Computed values

Sn3Si3N8 (space group Imm2)
functional: HSE
computed band gap: 2.9 eV